First-principles data

When one Xe atom in densified form of amorphous SiO2 (site of lowest insertion energy in one supercell, nearest atom of the unperturbed glass 2.68 Å from its center, tightest contact Xe–O 3.12 Å, thermal motion neglected) is calculated with r2SCAN+rVV10 (remark: the glass is a bond-switching model), the guest harm. vib. freq. (highest, glass fixed) is 100 cm-1, the 2nd highest harmonic frequency of the guest (host atoms fixed) is 60 cm-1 and the harmonic vibrational frequency of the guest's 3rd highest mode with the glass atoms frozen is 40 cm-1.
We ran scalar-relativistic ωB97M-V on an isolated pair of neutral Tc and Ba atoms (lowest electronic state found, relative to the separate atoms) (remark: not checked against measurements) and found that its interatomic potential at 0.8 Å is 657.1 eV, its interatomic potential at 0.9 Å is 417.5 eV, its interatomic potential at 1 Å is 268.2 eV, its interatomic potential at 1.1 Å is 171.1 eV, its interatomic potential at 1.2 Å is 109.9 eV and its interatomic potential at 1.3 Å is 70.37 eV.
When a Br atom (bonded to Al, and to 2 Cu of the surface) of intact adsorbed AlBr3 on bare Cu(111) (coverage 1.14 per nm²) is calculated with PBEsol ΔSCF on r2SCAN+rVV10 geometries (remark: its lab check passed, but had no case like this), the Br 3d5/2 BE (vs. EF, one-point calibration to experiment) is 69.01 eV.
When the transition state in the aqueous oxidation of the Ge-Ge bond of Ge(SiH3)2(OH)-GeH3 (a cluster model of SiGe) by peracetic acid (3 further explicit waters, etchant at 1 mol/L, one-step oxidation; at this point: 3 Ge-O bonds form, Ge-Ge breaks and O-O breaks) is calculated with B3LYP-D4/C-PCM, the distance between the central Ge and the leaving Ge is 2.611 Å and the imaginary frequency (absolute value) is 528 cm-1.
When the gas-phase dissociative electron attachment e⁻ + FeF2 → FeF + F⁻ is calculated with B2GP-PLYP-D3(BJ)//ωB97X-D3(BJ) (remark: not checked against measurements; a ground state's spin is unsure), the thermodynamic threshold energy at 0 K is 2.33 eV.
We ran r²SCAN on the Nb_Sc defect in L12 scandium trialuminide (remark: not checked against measurements) and found that its diagonal component of the isotropic elastic dipole tensor, P11 = P22 = P33 (positive for lattice expansion) is -4.1 eV.
When polar orthorhombic Hf0.5Zr0.5O2 (space group 29) with cation-site Mg at 6.25% and compensating O vacancies on 3.12% of the O sublattice ((111) film, +2% epitaxial strain, one Hf15Zr15Mg2O62 SQS supercell) is calculated with LDA (remark: not checked against measurements), the lattice constant a is 5.211 Å, the lattice parameter b is 5.044 Å and the cell length c is 5.040 Å.
When the CH2CHCH* → CHCHCH* + H* step on the Si-terminated IrSi(011) slab (axes b < a < c) is calculated with harmonic transition-state theory on r2SCAN+rVV10//rev-vdW-DF2 (remark: the same calculation in rev-vdW-DF2 missed its lab check on barriers), the 200 °C forward rate constant, log10(k/s⁻¹) is 8.3, the 300 °C forward rate constant, log10(k/s⁻¹) is 9.2, the 400 °C forward rate constant, log10(k/s⁻¹) is 9.8 and the log10 of the reverse rate constant in s⁻¹ at 300 °C, per site at unit coverages is 8.1.
We ran r2SCAN+rVV10//rev-vdW-DF2 on the reaction cyclo[CH(SiCl2)CHCHCHCH]* → (Cp)* + SiCl2* on Si-terminated ZrSi2(021) (axes c < a < b) (remark: the same calculation in rev-vdW-DF2 missed its lab check) and found that its forward activation barrier from the adsorbed reactant is 0.74 eV.
We ran transition-state theory on r2SCAN+rVV10 (no better than guessing on published processes) on the initial uptake of dichlorobis(cyclopentadienyl)hafnium with no inhibitor on clean W(110) vs. amorphous SiO2 with 4.1 OH/nm² (gas-phase precursor at a pressure of 10 Pa) (remark: this method missed its lab check on sticking probabilities; first steps on ideal surfaces, not a film's selectivity; one patch of a glass that a learned potential made; the reference surface relaxed to a lower form; the slab has a lower form; this approach missed its lab check on selectivity; uptake on SiO2 may be too low; uptake on W(110) may be too high) and found that its orders of magnitude by which uptake on W(110) is faster than on SiO2 at 250 °C is 3.0 and its orders of magnitude by which uptake on W(110) is faster than on SiO2 at 350 °C is 3.6.
We ran PBE0-D3(BJ) on gaseous ZrBr3 and found that its Zr-L bond length (L bound through Br) is 2.473 Å, its partial charge on the central Zr from IAO population analysis is 0.97 e and its net atomic charge of the central zirconium atom by Bader partitioning is 1.81 e.
When the reaction N-AlMe(OiPr)* + NH3 → N-Al(NH2)(OiPr)* + CH4 (co-reactant's ligand exchange; following N-H* + AlMe2(OiPr) → N-AlMe(OiPr)* + CH4; the grafted Al is bonded to one N and one NH2 of the surface) on AlN(10-10) with full NH2 coverage of the surface Al sites and full H coverage of the surface N sites (one per site) (0.93 nm² simulation cell) is calculated with transition-state theory on rev-vdW-DF2//r2SCAN+rVV10 (remark: r2SCAN+rVV10 missed its lab check on barriers; a lower path may exist), the log k (base 10, s⁻¹) referenced to the adsorbed state, T = 300 °C is -4.4 and the log k (base 10, s⁻¹) referenced to the adsorbed state, T = 400 °C is -1.8.
When an F atom (in C4F6; bonded to C; F-C 1.37 Å; one of 3 alike) of reacted hexafluorobutadiene (inserted into a surface Ge-Si bond) on H/Si0.5Ge0.5(100)-(2×1) with two H per dimer, one on each atom (at a coverage of 0.82/nm²) is calculated with HSE06 ΔSCF on r2SCAN+rVV10 geometries (remark: not checked against measurements; one random arrangement of the alloy; other products may be lower), the shift in fluorine 1s binding energy from that of fluorine bonded to carbon at a distance of 1.31 Å in C4F6 vapour is -3.49 eV.
When V_O in a-In-Ga-Zn-O (In:Ga:Zn = 10:1:1) (site mean) is calculated with r²SCAN (remark: a learned potential made the glass; not checked against measurements; the RPA puts such levels lower in energy; leaves out sites that trap nothing, so probably too deep for the whole film; some of its traps are shallow in r2SCAN, and may ionise in a larger cell), the (+2/0) charge transition level below the CBM is -0.66 eV, the thermodynamic transition level ε(+2/0) measured downwards from the CBM, after any downhill hop in each charge state is -0.84 eV and the Ec − Et(+2/0), both charges kept at one site is -0.42 eV.
We ran r2SCAN+rVV10 + SOC on substitutional defect (CO)_Se in an unsupported 2H-MoSe2 monolayer (remark: such values missed their lab check) and found that its (−1/−2) charge transition level above the VBM is 2.00 eV, its (−1/−2) charge transition level below the CBM is -0.54 eV and its vacuum-aligned ε(-1/-2) is -3.48 eV.
We ran r2SCAN + a Boltzmann size-effect model on β-LiAl in Fd-3m ((111) top surface, current along [10-1], single crystal with fully diffuse surfaces) (remark: not checked against measurements; its bulk resistivity comes from a calculation that missed its lab check) and found that its line resistivity at 295 K (5 nm CD, aspect ratio 1) is 119 micro-ohm cm, its line resistivity at 295 K (10 nm CD, aspect ratio 1) is 80.7 micro-ohm cm and its line resistivity at 295 K (20 nm CD, aspect ratio 1) is 59.9 micro-ohm cm.
We ran r2SCAN+rVV10//rev-vdW-DF2 on NO on Ni-terminated delta-Ni2Si(100) (axes b < a < c) (remark: the same calculation in rev-vdW-DF2 missed its lab check) and found that its adsorption energy E_ads (negative = bound) is -2.19 eV and its reaction energy to form it from the gases NH3, H2O and H2 is 2.27 eV.
We ran r2SCAN+rVV10 on the reaction Cl* + H* → HCl(g) (recombinative desorption) with one atom from each of two neighbouring top atoms that aren't dimerised (SiH-Cl and SiH-H) on otherwise H-covered Si(001)-2×1, strained by −1.5% in its plane (2.29 nm² cell) (remark: not checked against measurements) and found that its reaction energy ΔEr to the isolated products is 0.89 eV, its E_rxn, adsorbed final state, no desorption is 0.76 eV and its ΔE_des of the gaseous product is 0.13 eV.
We ran PBE0-D3(BJ) on gaseous Hf(NMe2)3(Me-amd) (Me-amd: N,N'-dimethylacetamidinato) and found that its shortest Hf-N bond length (center to ligand) is 2.023 Å, its maximum Hf-N distance between the central atom and its ligands is 2.302 Å, its partial charge on the central Hf from IAO population analysis is 1.39 e and its net atomic charge of the central hafnium atom by Bader partitioning is 2.50 e.
We ran RPBE-D3//r2SCAN+rVV10 on O3 adsorbed on a free monolayer of MoS2, with one top S in 16 missing (coverage 0.72 per nm², reacted: split into O (on Mo) and O2 (unbound), 1 O-O bond opened) (remark: not checked against measurements; other products may be lower) and found that its energy of reactive adsorption from the gas phase, negative for exothermic adsorption is -5.43 eV.
We ran RPBE//rev-vdW-DF2 on adsorbed SiCl2N(C(CH3)(NCH(CH3)2))(CH(CH3)2) on CoSi(100) (Co/Si termination) (remark: the same calculation in rev-vdW-DF2 missed its lab check) and found that its formation energy, gas references CH4, NH3, SiH4, HCl and H2 is 6.78 eV.
When Ni on the Si site at the (011) twin boundary in C54 TiSi2 (one solute atom per 1.13 nm², Miller indices for the setting with short a, intermediate b and long c) is calculated with r²SCAN (remark: not checked against measurements; the fracture surfaces are metastable), the Rice-Wang strengthening energy per solute atom (positive = strengthening, negative = embrittling), solute in its most stable site on either fracture surface is -0.67 eV, the ΔW_sep per unit area with the solute on its preferred fracture surface, at the most stable site is -0.09 J m⁻² and the free surface segregation energy E_seg (bulk TiSi2 substitutional reference, solute in its lowest-energy site on either fracture surface, exothermic negative) is -1.22 eV.
We ran r2SCAN with a full core hole on an O atom (neighbours Ga at 1.89 Å (which has 4 O), Zn at 2.04 Å (4 O), In at 2.13 Å (6 O), In at 2.44 Å (6 O)) in a-In–Ga–Zn–O with cation ratio In:Ga:Zn = 5:1:6 (defect-free, melt-quenched sample 1, broadened by 1 eV, energy scale aligned to the experimental peak of ZnO) (remark: not checked against measurements; a learned potential made the glass) and found that its O K-edge absorption intensity at the top of peak 1 of 3 (as a cross section) is 1.04 Mb, its σ_peak (O K-edge, 2nd of 3 peaks) is 0.92 Mb and its O K-edge absorption cross section at the 3rd of 3 peaks is 0.37 Mb.
When adsorbed BF2 on Rh(211) is calculated with RPBE//rev-vdW-DF2 (remark: the same calculation in rev-vdW-DF2 missed its lab check), the reaction energy to form it from the gases HF, BH3 and H2 is -2.93 eV.